First-principles data

- two-atom system of uncharged Rb and In in free space, lowest electronic state found, classical scattering by the repulsive part of the potential, by centre-of-mass energy: scalar-relativistic MP2 (remark: not checked against measurements) diffusion cross section at 100 eV 5.19 Å², diffusion cross section at 300 eV 3.20 Å², diffusion cross section at 1000 eV 1.79 Å², diffusion cross section at 3000 eV 0.938 Å²
- bare Mo(110), 3-hexyne adsorbed, 1.12 nm² cell: r²SCAN+rVV10 non-dissociative adsorption energy (negative if bound) -4.51 eV
- gas-phase dissociative electron attachment e⁻ + SiCl3(acac) → SiCl3⁻ + acac, acac: acetylacetonato: r²SCAN-D4//ωB97X-D3(BJ) (remark: not checked against measurements) Eth (thermochemical, 0 K) 1.24 eV
- Al_Ta in a-TaN, mean over sites: RPBE on r²SCAN geometries (remark: not checked against measurements; a learned potential made the glass) substitution energy with bulk Al and bulk Ta as reference states 0.55 eV
- lithium calcium tantalum oxide Li2Ca2Ta3O10 (I4/mmm), r2SCAN structure: HSE06 + Boltzmann transport with a constant relaxation time (remark: the same calculation in r2SCAN missed its lab check on Hall coefficients for a constant mean free path; so anisotropic that a polycrystal's value can lie far from the mean; numerically unsure, as it hardly conducts in one direction) ordinary RH at 295 K (H ∥ a, low-field limit, negative if electron-like) 11.5 ×10⁻¹⁰ m³/C, ordinary part of the weak-field Hall coefficient at 295 K for H//c (RH < 0 if electron-like) -13.2 ×10⁻¹⁰ m³/C, direction-averaged ordinary low-field Hall coefficient RH at 295 K (negative for electrons) 3.28 ×10⁻¹⁰ m³/C
- low quartz (SiO2), pair made of gallium incorporated on the silicon sublattice and nitrogen incorporated on the oxygen sublattice (GaSi–NO), charge 0, spin 1, about C1 symmetry, nucleus: Ga with 3 O at 1.76 to 1.77 Å and 1 N at 2.00 Å, part of the defect, 2.0 Å from the atom with the most spin: HSE (remark: the isotropic part lacks core polarization) smallest-magnitude principal value of the ⁶⁹Ga hyperfine tensor -43.3 MHz, ⁶⁹Ga principal hyperfine coupling constant (second largest in magnitude) -46.1 MHz, largest-magnitude principal value of the ⁶⁹Ga hyperfine tensor -47.2 MHz
- clean (100) surface of TiN, bis(cyclopentadienyl)ruthenium adsorbed on a full inhibitor layer of 3-hexyne (bound by hexyne → C6H9* + ½ H2; 2.8 per nm²), 1.78 nm² cell, gas at 10 Pa: transition-state theory on rev-vdW-DF2//r²SCAN+rVV10 (remark: not checked against measurements; its electronic state is in doubt; with estimated vibrations) log10(θ) at adsorption-desorption equilibrium for the intact molecule, 250 °C, reactions ignored -7.9
- wurtzite GaN with La on 8.33% of the cation sites, (0001) film at +2% biaxial strain, one quasi-random Ga44La4N48 cell, uniform polarization reversal through the layered hexagonal structure: r²SCAN+rVV10 (remark: this method missed its lab check; real films switch at far lower fields) Ec (intrinsic, max. path slope, forward) 35.8 MV/cm, Ec (intrinsic, max. path slope, backward) 35.6 MV/cm
- alpha-quartz GeO2 (P3_121), titanium at an interstitial site (Ti_i): r²SCAN dNN(Ti–O) at q = +4 1.71 Å, dNN(Ti–O) at q = +2 1.74 Å, dNN(Ti–O) at q = +1 1.78 Å, dNN(Ti–O) at q = 0 1.77 Å
- non-polar orthorhombic (Pbcn) HfO2 with uncompensated vacancies on 6.25% of the O sites, stress-free, Hf32O60 cell: r²SCAN (remark: not checked against measurements) smallest pseudocubic lattice constant 4.932 Å, intermediate pseudocubic lattice parameter 5.181 Å, longest pseudocubic axis 5.665 Å
- formation of MoO(SiH2Cl)Cl2 from MoOCl3 and SiH2 via gas-phase insertion: ωB97X-D3(BJ) length of the reacting Mo–Cl bond in the first reactant 2.24 Å, Mayer's bond order for the reacting molybdenum-chlorine bond in the first-listed reactant 1.09, q(Mo) (Hirshfeld, reactant 1) 0.76 e
- post-reaction complex in the gas-phase reaction of SiCl3(CH2CH2CH3) with Si(OSiH3)3 to give SiCl2(CH2CH2CH3) and SiCl(OSiH3)3, doublet; second reactant: a molecular model of an E′ centre, which is a threefold Si with an unpaired electron; surface modeled: silica: r²SCAN-D4//ωB97X-D3(BJ) (remark: not checked against measurements) enthalpy relative to the separated reactants at 298 K -49.6 kJ mol⁻¹